With GGA-PBE, we obtain for Ga3InP4 (No. 160) a lattice parameter a of 3.972 angstrom and a c-axis lattice parameter of 39.05 angstrom. Calculations on the (11-20) face of PdSe (No. 194) (3.8 Å thick layer) with GGA-PBEsol yield a density of states within about 0.2 eV of the Fermi energy of 0.986 states/eV per atom.